Simulation summary

According to LDA, Li2BrI (I-42d) has a Debye temperature ΘD from the average sound velocity of 137.3 K.
At the r²SCAN level, WRu2Ni2 (#42) shows a Debye temperature ΘD from the average sound velocity of 410.9 K.
According to PBEsol, Hf2CuGe (#11) has a Debye temperature ΘD from the average sound velocity of 310.0 K.
According to PBEsol, CsHgFCl2 (#11) has a Debye temperature ΘD from the average sound velocity of 117.9 K.
At the PBEsol level, MgZrSe2 (#194) shows a Debye temperature ΘD from the average sound velocity of 372.2 K.
At the PBEsol level, zirconium ditelluride (ZrTe2) (#12) shows a Debye temperature ΘD from the average sound velocity of 248.2 K.
According to PBEsol, Pd4BiAs3 (#44) has a Debye temperature ΘD from the average sound velocity of 229.7 K.
According to r²SCAN, RbKCdSi (#38) has a Debye temperature ΘD from the average sound velocity of 167.8 K.
According to PBEsol, La6Ag5Al (Cmmm) has a Debye temperature ΘD from the average sound velocity of 150.5 K.
According to r²SCAN, BaPtGaSnGe (Aem2) has a Debye temperature ΘD from the average sound velocity of 247.2 K.
At the PBEsol level, FrCuO2 (Cmcm) shows a Debye temperature ΘD from the average sound velocity of 166.0 K.
At the PBEsol level, Au5Cu4Ga2 (C2/m) shows a Debye temperature ΘD from the average sound velocity of 192.1 K.